r2SCAN with HSE06 band edges run on amorphous Al₂O₃ with a Sn₃Tl metal gate (remark: a learned potential made the glass; doubtful) finished: hole Schottky barrier = 4.173 eV
r2SCAN with HSE06 band edges run on amorphous SiO₂ with a Ni₃Pb metal gate (remark: a learned potential made the glass; doubtful) finished: hole Schottky barrier = 5.112 eV
r2SCAN with HSE06 band edges run on amorphous HfSiO₄ with a NbTl metal gate (remark: a learned potential made the glass; doubtful) finished: hole Schottky barrier = 4.554 eV
r2SCAN with HSE06 band edges run on amorphous HfO₂ with a largely disordered IrMg metal gate (remark: a learned potential made the glass; doubtful) finished: hole Schottky barrier = 3.896 eV
r2SCAN with hybrid band edges run on amorphous B₂O₃ deposited on 4H-SiC (remark: a learned potential made the glass) finished: valence band offset ΔE_v (positive if lower in B₂O₃) = 3.609 eV
r2SCAN with HSE06 band edges run on amorphous ZrO₂ with a crystalline Mo₃ZrN₄ metal gate (remark: a learned potential made the glass; doubtful) finished: hole Schottky barrier = 4.275 eV
r2SCAN with HSE06 band edges run on amorphous Al₂O₃ with a crystalline HfN metal gate, interfacial oxygen 4.5 nm⁻² (remark: a learned potential made the glass; doubtful) finished: hole Schottky barrier = 4.301 eV
r2SCAN with HSE06 band edges run on amorphous HfO₂ with a Pb₃Zr metal gate (remark: a learned potential made the glass; doubtful) finished: hole Schottky barrier = 4.026 eV
r2SCAN with HSE06 band edges run on amorphous Al₂O₃ with a largely disordered HfRu metal gate, interfacial oxygen 7 nm⁻² (remark: a learned potential made the glass; doubtful) finished: hole Schottky barrier = 4.493 eV
r2SCAN with hybrid band edges run on amorphous Nb₀.₇Hf₀.₃O₂.₃₅ deposited on 4H-SiC (remark: a learned potential made the glass) finished: valence band offset ΔE_v (positive if lower in Nb₀.₇Hf₀.₃O₂.₃₅) = 2.333 eV
r2SCAN with HSE06 band edges run on amorphous HfO₂ with a crystalline Ir₃Hf metal gate, interfacial oxygen 4.5 nm⁻² (remark: a learned potential made the glass; doubtful) finished: hole Schottky barrier = 3.144 eV
r2SCAN with hybrid band edges run on amorphous Ta₀.₇Y₀.₃O₁.₆N₀.₄ deposited on GaN (remark: a learned potential made the glass) finished: valence band offset ΔE_v (positive if lower in Ta₀.₇Y₀.₃O₁.₆N₀.₄) = 0.338 eV
r2SCAN with hybrid band edges run on amorphous Nb₀.₇Al₀.₃O₂.₂ deposited on 4H-SiC (remark: a learned potential made the glass) finished: valence band offset ΔE_v (positive if lower in Nb₀.₇Al₀.₃O₂.₂) = 2.71 eV
r2SCAN with HSE06 band edges run on amorphous ZrO₂ with a W₃Ru metal gate (remark: a learned potential made the glass; doubtful) finished: hole Schottky barrier = 3.781 eV
r2SCAN+rVV10 with HSE06 band edges run on P213 RhSi(100) on I23 Bi12SiO20(100) (remark: this method failed a lab check: a barrier's change between two metals on one substrate) finished: hole Schottky barrier = 2.42 eV
r2SCAN with HSE06 band edges run on amorphous ZrO₂ with an IrTa metal gate (remark: a learned potential made the glass; doubtful) finished: hole Schottky barrier = 3.804 eV
r2SCAN with HSE06 band edges run on amorphous Al₂O₃ with a crystalline Cr₃W metal gate, interfacial oxygen 7 nm⁻² (remark: a learned potential made the glass; doubtful) finished: hole Schottky barrier = 3.513 eV
r2SCAN with HSE06 band edges run on amorphous Al₂O₃ with a crystalline Pt₃Cu metal gate, interfacial oxygen 2 nm⁻² (remark: a learned potential made the glass; doubtful) finished: hole Schottky barrier = 2.444 eV
r2SCAN with HSE06 band edges run on amorphous Al₂O₃ with a largely disordered Zr₃Ni metal gate (remark: a learned potential made the glass; doubtful) finished: hole Schottky barrier = 4.888 eV
r2SCAN with HSE06 band edges run on amorphous SiO₂ with a W₃Mo metal gate (remark: a learned potential made the glass; doubtful) finished: hole Schottky barrier = 5.105 eV
r2SCAN with hybrid band edges run on amorphous Hf₀.₆Si₀.₄O₁.₂₂N₀.₅₂ deposited on 4H-SiC (remark: a learned potential made the glass) finished: valence band offset ΔE_v (positive if lower in Hf₀.₆Si₀.₄O₁.₂₂N₀.₅₂) = 1.243 eV
r2SCAN with HSE06 band edges run on largely disordered Cd3Ca on amorphous Al2O3 with 2 O/nm² between them (remark: a learned potential made the glass; doubtful) finished: hole Schottky barrier = 4.526 eV
r2SCAN with HSE06 band edges run on amorphous Al₂O₃ with a largely disordered LaSr metal gate, interfacial oxygen 7 nm⁻² (remark: a learned potential made the glass; doubtful) finished: hole Schottky barrier = 5.251 eV
r2SCAN with HSE06 band edges run on amorphous SiO₂ with a HfZr metal gate (remark: a learned potential made the glass; doubtful) finished: hole Schottky barrier = 5.706 eV